DFT results

compound & symmetry & theory & result \\
\hline
Mn₅TiP₆O₂₄ & P1 & r2SCAN+U & electron density of states mass 1.4 m_e; effective density of conduction states at 300 K 4.3e+19 per cm³; distance to the next conduction band of its spin 0.21 eV; distance to the conduction bottom of the other spin 0.78 eV; hole mass 3.2 m_e; hole density of states mass 2.3 m_e \\
In₂BiKCl₆ & R3 & r2SCAN+rVV10 & electron density of states mass 1.2 m_e; effective density of conduction states at 300 K 3.2e+19 per cm³; distance to the next conduction band 0.92 eV; hole mass 3.7 m_e; hole density of states mass 5.0 m_e; effective density of valence states at 300 K 2.8e+20 per cm³ \\
TmK₃F₆ & P2₁/c & r2SCAN & electron density of states mass 0.57 m_e; effective density of conduction states at 300 K 1.1e+19 per cm³; distance to the next conduction band 1.75 eV; hole mass 25 m_e; hole density of states mass 23 m_e; effective density of valence states at 300 K 2.7e+21 per cm³ \\
SnPb₃Sr₃S₈ & R3̄m & r2SCAN+rVV10 & electron density of states mass 0.49 m_e; effective density of conduction states at 300 K 8.5e+18 per cm³; distance to the next conduction band 1.49 eV; hole mass 0.58 m_e; hole density of states mass 0.56 m_e; effective density of valence states at 300 K 1e+19 per cm³ \\
HgTl₂SiS₄ & I4̄2m & r2SCAN+rVV10 & electron density of states mass 0.60 m_e; effective density of conduction states at 300 K 1.2e+19 per cm³; distance to the next conduction band 1.37 eV; hole mass 0.96 m_e; hole density of states mass 1.8 m_e; effective density of valence states at 300 K 5.8e+19 per cm³ \\
MoAc₂YO₆ & P2₁/c & r2SCAN+U & electron density of states mass 2.2 m_e; effective density of conduction states at 300 K 8e+19 per cm³; distance to the next conduction band of its spin 0.12 eV; hole mass 5.2 m_e; hole density of states mass 7.0 m_e; effective density of valence states at 300 K 4.7e+20 per cm³ \\
Sr15Pd5O24 & R32 & r2SCAN & electron density of states mass 19 m_e; effective density of conduction states at 300 K 2.1e+21 per cm³; distance to the next conduction band of its spin 0.00 eV; hole density of states mass 19 m_e; effective density of valence states at 300 K 2.1e+21 per cm³; distance to the next valence band of its spin 0.00 eV \\
K₂SbBr₅ & C2 & r2SCAN+rVV10 & electron density of states mass 3.8 m_e; effective density of conduction states at 300 K 1.8e+20 per cm³; distance to the next conduction band 1.59 eV; hole mass 1.5 m_e; hole density of states mass 3.3 m_e; effective density of valence states at 300 K 1.5e+20 per cm³ \\